First-principles data

cubic CoAl (space group Pm-3m, no. 221), strained along the (100) plane normal, no lateral cell relaxation | r2SCAN (remark: not checked against measurements; run without spin, though a magnetic state lies lower at the highest stress; approximate; only a few wavevectors were tested) | Cauchy stress at the first lattice instability (soft-phonon type): 35.6 GPa | tensile engineering strain at first instability: 29.0 %
cubic RhAl (space group Pm-3m, no. 221), under uniaxial tension along [110], all other stress components relaxed | r2SCAN (remark: not checked against measurements; approximate; only a few wavevectors were tested) | critical true stress σ_c (elastic instability occurs first): 19.1 GPa | tensile engineering strain at first instability: 7.5 %